First-principles data

compound, space group, system, functional, remark, result
Zr₃NbTi₄Ge₄, Amm2, -, DFT-PBEsol, -, v_L (polycrystal) 5.873 km s⁻¹; polycrystalline transverse sound velocity 3.179 km s⁻¹; Debye characteristic temperature from elastic data 409.7 K
NiCo₂Ge₂, P3m1, -, HSE03, -, elastic constant C33 382.3 GPa; elastic constant C44 58.34 GPa; Poisson's ratio ν_H in the Hill approximation 0.322; v_L (polycrystal) 5.819 km s⁻¹; polycrystalline transverse sound velocity 2.980 km s⁻¹; Debye characteristic temperature from elastic data 428.6 K
ScNiC₂, Amm2, -, DFT-HSE06, -, mean density of states in a window of roughly ±0.2 eV centred on E_F 0.171 states/eV per atom; mean magnitude of the group velocity on the Fermi surface 5.324 10⁵ m/s; isotropic shear modulus μ (Hill approximation) 109.5 GPa; VRH Young's modulus 274.4 GPa; Poisson's ratio ν_H in the Hill approximation 0.253; v_L (polycrystal) 8.097 km s⁻¹
HgBe3S2Se2, Pmm2, "+1.6% biaxial strain in the (001) plane, other dimensions held", DFT-r2SCAN, -, mean NN distance 2.246 angstrom; shortest bond length from Se to its first coordination sphere 2.248 angstrom; maximum distance from Se to its first-shell neighbors 2.272 angstrom
Ti₂NiGa, P4/mmm, with the lattice vectors of Sc₂NiGa, WC, -, magnetic moment per atom 0.25 μB per atom
Sn₂CN₄, Aea2, [001] axis strained uniaxially by +1.2%, DFT-HSE06, -, calculated direct band gap 2.945 eV
NaYSSe, R3m, -, DFT-PBEsol, -, hole conductivity effective mass (directional harmonic mean) 0.498 m0; isotropic shear modulus μ (Hill approximation) 28.96 GPa; VRH Young's modulus 71.49 GPa; elastic constant C11 100.8 GPa; elastic constant C12 26.69 GPa
TaMoAs₂, Imm2, -, DFT-r2SCAN, without LO-TO splitting, ω_max(Γ) 280 cm-1